{"formula": "In4AlP4As", "sg": "I-4m2", "case": "at 1 GPa", "xc": "HSE06 hybrid DFT", "calculated minimum direct band gap [eV]": 1.591}
{"formula": "Ag2Rh3Zn", "sg": "P4/mmm", "xc": "LAK", "remark": "doubtful: it includes the strain energy of another functional's geometry", "heat of formation [eV/atom]": 0.1}
{"formula": "Sr2AuP", "sg": "R-3m", "xc": "PBEsol0", "calculated band gap [eV]": 1.4}
{"formula": "K2TiNbO6", "sg": "Fm-3m", "xc": "HSE06 hybrid DFT", "remark": "doubtful: it includes the strain energy of another functional's geometry", "heat of formation [eV/atom]": -2.4}
{"formula": "strontium hexafluoroplumbate(IV) (SrPbF6)", "sg": "R-3m", "case": "at the lattice parameters of SrGeF6", "xc": "PET-MAD-S 1.6+D3(BJ) (machine-learned potential)", "softest optical mode frequency at q = 0 (negative if unstable) [cm^-1]": -169.4}
{"formula": "MgMoSe4", "sg": "P2/c", "xc": "DFT (PBEsol)", "heat of formation [eV/atom]": -0.4}
{"formula": "CsCl-type ruthenium monosilicide", "xc": "DFT (PBEsol)", "electronic DOS in a window of about ±0.2 eV centered on the Fermi energy [states/eV per atom]": 0.112}
{"formula": "M-yttrium orthotantalate", "case": "+3% [100] uniaxial strain", "xc": "DFT (PBEsol)", "softest optical mode frequency at q = 0 (negative if unstable) [cm^-1]": 100.2}
{"formula": "scheelite-type yttrium vanadate", "observed": "YVO4 (tetragonal, I41/amd): refractive index 2.1 (single crystal, average index)", "xc": "HSE06+BSE", "binding energy of the first direct exciton [eV]": 0.996, "energy of the first bright exciton [eV]": 3.850, "refractive index at 589 nm including excitonic effects": 2.281}
{"formula": "ScPtNiZn", "sg": "I-4m2", "xc": "PBEsol+DMFT", "maximum long-time d-shell magnetic moment in the paramagnetic phase [μB]": 0.048, "largest instantaneous d-shell magnetic moment [μB]": 0.978, "ratio of the quasiparticle effective mass to the band mass": 1.094}
{"formula": "rubidium hexafluorobromate(V) (RbBrF6)", "sg": "R-3m", "xc": "r2SCAN+D3(BJ)-ATM", "heat of formation [eV/atom]": -1.6}
{"formula": "AgPtPd2", "sg": "P4/mmm", "xc": "SCAN", "remark": "doubtful", "electronic DOS in a window of about ±0.2 eV centered on the Fermi energy [states/eV per atom]": 0.963, "average electron speed at the Fermi level [10⁵ m/s]": 3.491}
{"formula": "Cs2TlVSe4", "sg": "I-42m", "xc": "r2SCAN meta-GGA", "softest optical mode frequency at q = 0 (negative if unstable) [cm^-1]": 30.08, "relative permittivity ε_r (electronic contribution, averaged over directions)": 5.113, "isotropically averaged refractive index n(λ → ∞)": 2.261}
{"formula": "Ti4Cr4C3N", "sg": "I4mm", "xc": "BEEF-vdW", "average volume per atom [Å³/atom]": 11}
{"formula": "Ti3InO", "sg": "Cmmm", "xc": "r2SCAN meta-GGA", "electronic DOS in a window of about ±0.2 eV centered on the Fermi energy [states/eV per atom]": 0.672}
{"formula": "NaMgAsO4", "sg": "I-4", "case": "at 5 GPa", "xc": "DFT-LDA", "average volume per atom [Å³/atom]": 13}